First-principles data

- Ag₄TeSe (P2₁, #4): hybrid DFT (HSE06) (remark: doubtful: it includes the strain energy of another functional's geometry) excess enthalpy over a mechanical mixture of P212121 Ag₂Te and P212121 Ag₂Se 2.896 meV/atom